DFT results

- amorphous In-Ga-Zn oxide (In:Ga:Zn = 1:2:1), O atom (bonded to 2 In, 1 Ga and 1 Zn; 3.97 Å from the defect) at interstitial H (charge -1; as a hydroxyl; nearest metals Ga at 2.5 Å, Ga at 2.6 Å, Ga at 2.6 Å, In at 2.7 Å and Ga at 3.4 Å): HSE06 on r2SCAN geometries (remark: such values missed their lab check; a learned potential made the glass; metals trap two of the electrons, and in HSE06 such forms are almost never as stable as charge +1; includes a lasting rearrangement of the glass) quadrupole coupling C_Q of ¹⁷O -2.51 MHz
- isolated Co⁰–I⁰ atom pair, lowest electronic state found, head-on collision, by centre-of-mass energy: scalar-relativistic PBE0 (remark: not checked against measurements) distance of closest approach (at 1 eV) 1.833 Å, distance of closest approach (at 3 eV) 1.750 Å, distance of closest approach (at 10 eV) 1.583 Å, distance of closest approach (at 30 eV) 1.366 Å, distance of closest approach (at 100 eV) 1.096 Å, distance of closest approach (at 300 eV) 0.866 Å
- amorphous InGaZnO4 of low density (5.24 g/cm³), O atom (bonded to 2 In and 1 Zn; to 2 In and 2 Zn without the defect; 2.71 Å from the defect) at interstitial H (charge -1; as a hydroxyl; nearest metals Ga at 2.4 Å, Zn at 2.5 Å, Ga at 2.6 Å, Zn at 2.6 Å and Zn at 3.0 Å): r²SCAN (remark: not checked against measurements; a learned potential made the glass; metals trap two of the electrons, and in HSE06 such forms are almost never as stable as charge +1; includes a lasting rearrangement of the glass; without the cell's charged background, about 0.2 eV higher per unit of positive charge; with the core hole its sign may differ) initial-state O 1s binding-energy shift (relative to its element's mean in the defect-free film) -0.18 eV, initial-state O 1s binding-energy shift (relative to the same atom without the defect) 0.11 eV
- pseudomorphic Ir on Pt(100): r2SCAN+rVV10 (remark: this method missed its lab check on wetting) energy per atom to add monolayer 1 from the unstrained bulk metal (negative if it wets) 0.76 eV, energy per atom to add monolayer 2 from the unstrained bulk metal -0.15 eV, change in surface energy from the first monolayer, against the bulk metal 1.57 J/m², binding energy per atom of the first monolayer against free atoms (positive if bound) 6.82 eV
- β-Si3N4(0001) with 6.0 NH2 and 6.0 NH per nm², reaction N-H* + SiH3(NiPr2) → N-SiH2(NiPr2)* + H2 (first ligand exchange), 1.50 nm² cell: HSE06-D3(BJ)//r2SCAN+rVV10 lowest unoccupied level of the slab (after the step, with any gaseous product gone, relative to vacuum) -0.77 eV
- COH adsorbed on tetragonal MoSi$_2$(110) with mixed Mo/Si termination: r2SCAN+rVV10//rev-vdW-DF2 (remark: the same calculation in rev-vdW-DF2 missed its lab check) formation energy (against CH4(g), H2O(g) and H2(g)) 1.43 eV
- the reaction AlH(N(CH3)2)* → Al(N(CH3)2)* + H* on Mo(110): rev-vdW-DF2 (remark: this method puts whole depositions too far uphill; a bond is so stretched that an adsorbate may be little more than its pieces) reaction energy (each species adsorbed separately) -0.24 eV
- N-adatom 2×2 surface of GaN(0001), covered with H, neutral Ca atom on Ga's site, 1.05 nm² cell: rev-vdW-DF2//r2SCAN+rVV10 (remark: r2SCAN+rVV10 missed its lab check; the polar slab has an unscreened field) segregation energy from the fifth atomic layer to the top atomic layer (a site that bears an adatom) (negative if favourable) -1.92 eV, segregation energy from the fifth atomic layer to the third atomic layer (negative if favourable) -1.55 eV
- HCN adsorbed on Si-terminated IrSi(011) (axes b < a < c): rev-vdW-DF2 shortest bond from adsorbate C to surface Ir 2.07 Å, shortest bond from adsorbate C to surface Si 2.33 Å, shortest bond from adsorbate N to surface Si 1.78 Å, C-H bond length within the adsorbate 1.11 Å, C-N bond length within the adsorbate 1.27 Å
- CH$_3$OH* → CH$_2$OH* + H* on Rh(111): rev-vdW-DF2 (remark: this method missed its lab check) activation barrier from the adsorbed reactant 0.68 eV, energy of the transition state relative to the gas-phase reactant 0.02 eV
- a-In–Ga–Zn–O with cation ratio In:Ga:Zn = 10:1:1, In atom (bonded to 6 O; to 5 O without the defect; 3.04 Å from the defect) at an O vacancy holding one H (charge -1; as H on metal; the missing O was bonded to 4 In; nearest metals In at 1.7 Å, In at 1.9 Å, In at 2.2 Å, In at 3.1 Å and In at 3.7 Å): HSE06 on r2SCAN geometries (remark: such values missed their lab check, which had only other elements; a learned potential made the glass; it may ionize in a larger cell; metals trap two of the electrons, and in HSE06 such forms are almost never as stable as charge +1) quadrupole coupling C_Q of ¹¹⁵In -288 MHz
- gas-phase reaction Cr(C2Me2)(CO)5 → Cr(CO)5 + butyne, C2Me2: 2-butyne, butyne: 2-butyne: a collision-limit estimate on PBE0-D3(BJ) (remark: not checked against measurements) log10 of an upper bound on the high-pressure rate constant in s⁻¹ (200 °C) 7.2, log10 of an upper bound on the high-pressure rate constant in s⁻¹ (300 °C) 9.2, log10 of an upper bound on the high-pressure rate constant in s⁻¹ (400 °C) 10.5
- diffusion of the Ti self-interstitial along the metastable form of the coincidence interface of C54 TiSi2(001) with N-terminated wurtzite AlN(000-1), matched at 4:9 surface cells, rotated by 0.1°, AlN strained by 2.5% and 1.9%, with a the shortest axis and c the longest: r²SCAN (remark: this method missed its lab check; an idealized interface; the defect's lowest form includes an antisite, and might come apart; a path might leave an antisite behind; not relaxed in its magnetic state; the clean interface may be only metastable) migration barrier (along [110]) 2.62 eV, migration barrier (in the plane, perpendicular to [110]) 2.91 eV, migration barrier in the easiest direction minus the bulk's 1.54 eV, migration barrier in the easiest direction minus the bulk's, plus the segregation energy -2.34 eV
- calcium fluoride (#225), Si replacing Ca (Si$_{\mathrm{Ca}}$): r²SCAN (remark: this charge state isn't settled) distance from the Si atom to its nearest neighbour, F (charge +2) 1.68 Å, displacement of the Si atom from the lattice site (charge +2) 0.51 Å, distance from the Si atom to its nearest neighbour, F (charge 0) 1.96 Å, displacement of the Si atom from the lattice site (charge 0) 0.41 Å, distance from the Si atom to its nearest neighbour, F (charge -1) 1.89 Å, displacement of the Si atom from the lattice site (charge -1) 0.86 Å
- β-gallia (#12), Cu replacing Ga (Cu$_{\mathrm{Ga}}$), charge -1, spin 1/2, on the Ga site with 6 O at a mean 2.00 Å, about C1 symmetry: r2SCAN on HSE06 geometries net spin on all the Cu atoms 0.73 electrons, net spin on all the Ga atoms 0.01 electrons, net spin on all the O atoms 0.27 electrons
- vacant O site in amorphous In–Zn oxide (In:Zn = 2:1), 168-atom sample no. 7: r²SCAN (remark: a learned potential made the glass; not checked against measurements) mean energy over all O sites, relative to the most stable form found (charge +2, each only locally relaxed) 1.18 eV, standard deviation of the energy over all O sites (charge +2, each only locally relaxed) 0.52 eV